Simulation summary

- triclinic MgCd$_2$Hg$_4$Te$_7$ (No. 1), Al$_\text{Cd}$ (site 2 of 2), 1 of 4 replaced: PBEsol (remark: doubtful) substitution energy E$_{sub}$ 0.42 eV
- trigonal Au$_3$In$_4$Sn$_2$ (No. 164), V$_\text{Sn}^{×}$, 36-atom supercell, referenced to the pure elements: SOGGA (remark: doubtful: it includes the strain energy of another functional's geometry) formation enthalpy 1.19 eV